Computed values

A surface Hf atom (bonded to 6 O and H; 1.6 Å below the adsorbate-free surface's top heavy atom) beside intact adsorbed SiHMe3 on hydroxylated monoclinic HfO2(-111) surface (2.3 terminal OH/nm², 2.3 bridging OH/nm²) (coverage 0.76 per nm²) was studied in PBEsol ΔSCF on r2SCAN+rVV10 geometries (remark: its lab check passed, but had no case like this; less sure for a transition metal in a compound), where its binding energy offset of the hafnium 4f7/2 photoemission peak from the substrate's own peak equals 0.17 eV.